amorphous Si3N4 with 4.3 NH2 and 4.3 NH per 100 Å² of surface, tetrakis(dimethylamido)hafnium adsorbed on a full inhibitor layer of acetic acid (bound by AcOH + NH2* → C2H3O2* + NH3; 4.3 per nm²), less one molecule per cell,, supercell area of 1.16 nm² by transition-state theory on HSE06-D3(BJ)//r²SCAN+rVV10 (remark: not checked against measurements; one patch of a glass that a learned potential made; the slab has a lower form; with estimated vibrations) -> Arrhenius activation energy of molecular desorption (250 °C) 1.03 eV, log10 of the rate constant of molecular desorption in s⁻¹ (150 °C) 9.6, log10 of the rate constant of molecular desorption in s⁻¹ (250 °C) 11.9
AlN(0001) surface terminated by NH2 on three quarters of the top Al and by NH3 on the remaining quarter, reaction NH2* + AcOH → OAc* + NH3 (AcOH = acetic acid), 1.00 nm² supercell, gas pressure 10 Pa by transition-state theory on optB88-vdW//r²SCAN+rVV10 (remark: r2SCAN+rVV10 missed its lab check on sticking probabilities; a lower path may exist; the polar slab has an unscreened field; with estimated vibrations) -> log10 of the rate constant of the reaction from the adsorbed state in s⁻¹ (250 °C) -15.6
reaction IrO(hfac)* → Ir(hfac)* + O* on Ir(111), hfac: hexafluoroacetylacetonate by rev-vdW-DF2 -> Ir-O distance in the transition state (breaking bond) 2.47 Å, magnitude of the transition state's imaginary frequency (rigid slab) 139 cm-1, net Bader charge on the adsorbate in the transition state -0.66 e, zero-point correction to the forward barrier 0.02 eV
decomposition of surface-bound CH2C(C)C(CH2)CH2 to surface-bound CH2C(C)C(CH)CH2 and hydrogen adatom on Ru(10-15) by harmonic transition-state theory on r²SCAN+rVV10//rev-vdW-DF2 (remark: the same calculation in rev-vdW-DF2 missed its lab check on barriers) -> log10 of the forward rate constant in s⁻¹ (200 °C) 5.8, log10 of the forward rate constant in s⁻¹ (300 °C) 7.1, log10 of the forward rate constant in s⁻¹ (400 °C) 8.0, log10 of the backward rate constant in s⁻¹ (300 °C, per site at unit coverages) 3.5
NiAl [Pm-3m], crystal surface cut parallel to the (6 -1 1) plane, unreconstructed, vicinal to Al-ended (100), third lowest-energy edge termination in PBEsol at midway chemical potentials, whose least coordinated atom is Al with 4 neighbours, with 1 more Al atom per period than the crystal and its terraces would have by LDA on rescaled PBEsol geometries (remark: not checked against measurements) -> surface energy (chemical potentials midway between the pure elements' limits) 2.58 J/m²
gas-phase reaction P(NEt2)3 → PH(NEt2)2 + EtN=CHMe by PBE0-D3(BJ) (remark: not checked against measurements) -> reaction enthalpy at 298 K 94.4 kJ/mol, reaction entropy at 298 K and 1 bar 215 J/(mol K)
the gas-phase ion-pair formation e⁻ + MoCl2(PMe3)2 → MoCl2(PMe3)⁻ + PMe3⁺ + e⁻ by PBE0-D3(BJ)//ωB97X-D3(BJ) (remark: not checked against measurements; a ground state's spin is unsure) -> thermochemical threshold energy at 0 K 8.31 eV
amorphous InGaO_x (In/Ga = 1/1), O atom (bonded to 3 In and 1 Ga at 1.90 to 2.39 Å), non-defective cell, melt-quench realization 4 by LAK on r²SCAN geometries (remark: such values missed their lab check; a learned potential made the glass) -> quadrupole coupling C_Q of ¹⁷O 3.47 MHz
the aqueous cleavage of the Ge-Si bond of Ge(SiH3)(OH)2-SiH3 (a cluster model of SiGe) by F⁻, 3 further explicit waters, etchant at 1 mol/L, associative path by ωB97M-V/SMD//B3LYP-D4 (remark: this method missed its lab check; ωB97M-V's barriers for Ge and SiGe are far above those from measured etch rates) -> gas-phase electronic part of the Gibbs energy barrier at 25 °C -36.1 kJ/mol, continuum solvation part of the Gibbs energy barrier at 25 °C 107.0 kJ/mol, zero-point part of the Gibbs energy barrier at 25 °C -4.1 kJ/mol, thermal enthalpy part of the Gibbs energy barrier at 25 °C -3.1 kJ/mol, entropic (-TΔS) part of the Gibbs energy barrier at 25 °C 60.8 kJ/mol
bare (100)-oriented MgO substrate, etch step *Mg + *OH + HCl(g) → *Mg-Cl + H2O(g) (HCl turning OH into H2O; once the site has reacted with 1 HCl), in-plane cell area of 1.41 nm² by rev-vdW-DF2//r²SCAN+rVV10 (remark: not checked against measurements) -> activation barrier (from the adsorbed state) 1.02 eV, transition-state energy (relative to the separated reactants) 0.33 eV, overall barrier (largest rise from any state to a later one, desorption included) 1.26 eV
amorphous In-Ga oxide (In:Ga = 1:5), O atom (bonded to 2 In and 2 Ga; to 1 In and 2 Ga without the defect; 3.98 Å from the defect) at an O vacancy holding two H (charge +2; as one H on metal and a hydroxyl; the missing O was bonded to 3 Ga; nearest metals Ga at 2.0 Å, Ga at 2.2 Å, Ga at 2.6 Å, Ga at 3.2 Å and Ga at 3.4 Å) by DFT-r2SCAN (remark: not checked against measurements; a learned potential made the glass; without the cell's charged background, about 0.2 eV higher per unit of positive charge; with the core hole its sign may differ) -> initial-state O 1s binding-energy shift (relative to its element's mean in the defect-free film) 0.54 eV, initial-state O 1s binding-energy shift (relative to the same atom without the defect) 0.18 eV
NiSi [Pnma], off-center Cl_Ni by DFT-r2SCAN (remark: not checked against measurements; a host atom left its site as it relaxed) -> formation energy relative to that of Cl's most stable site (extreme Ni-rich limit, where a native defect costs no energy) 3.79 eV, formation energy relative to that of Cl's most stable site (extreme Si-rich limit, where a native defect costs no energy) 0.00 eV, formation energy relative to that of Cl's most stable site (chemical potentials midway between their two extremes) 1.69 eV
amorphous phase of In-Ga-Zn-O with 2:1:1 cation stoichiometry, O atom (bonded to 4 In; 2.86 Å from the defect) at interstitial H (charge -1; as H on metal; nearest metals Ga at 1.9 Å, In at 2.0 Å, Zn at 2.5 Å, In at 3.0 Å and In at 3.1 Å) by DFT-r2SCAN (remark: not checked against measurements; a learned potential made the glass; usually not the lowest form at this charge; without the cell's charged background, about 0.2 eV higher per unit of positive charge; with the core hole its sign may differ) -> initial-state O 1s binding-energy shift (relative to its element's mean in the defect-free film) 0.17 eV, initial-state O 1s binding-energy shift (relative to the same atom without the defect) -0.12 eV
gaseous BMe2(OH2)⁺, singlet, cation of: aquadimethylboron by ωB97X-D3(BJ) -> zero-point energy 2.825 eV
unsupported 8-cation-layer (101) slab cleaved from ferroelectric o-HfO2 (Pca21), polarization along c, NH substituted for O on both surfaces, 1 per surface per 36 Å² cell by r²SCAN+rVV10 (remark: not checked against measurements; it may have no barrier to the lower form; only metastable) -> mean cation Bader charge in cation layer 1 (counted from the polarization's positive face) 2.54 e, mean cation Bader charge in cation layer 2 (counted from the polarization's positive face) 2.62 e, mean cation Bader charge in cation layer 3 (counted from the polarization's positive face) 2.66 e, mean cation Bader charge in cation layer 4 (counted from the polarization's positive face) 2.66 e, mean cation Bader charge in cation layer 5 (counted from the polarization's positive face) 2.66 e, mean cation Bader charge in cation layer 6 (counted from the polarization's positive face) 2.64 e
alpha-Al2O3, Ge_Al defect, charge 0, spin 1/2, about C3 symmetry, nucleus: Ge with 6 O at 1.97 to 2.12 Å, part of the defect and with the most spin by r²SCAN on HSE06 geometries (remark: this charge is never the stable one) -> quadrupole coupling eQVzz/h of ⁷³Ge -11.9 MHz, net spin on the atom (in its Voronoi cell) 0.389 electrons